Calculated properties

[ωB97M-V//r2SCAN+rVV10] amorphous HfO₂ with 6.7×10¹⁴ OH/cm², tetraisopropoxohafnium adsorbed on a full inhibitor layer of (dimethylamino)trimethylsilane (bound by SiMe3(NMe2) + H* → SiC3H9* + C2H7N; 2.5 per nm²), 1.19 nm² supercell (remark: not checked against measurements; crowded by its periodic images; one patch of a glass that a learned potential made): adsorption energy of the intact molecule, negative when bound = -1.24 eV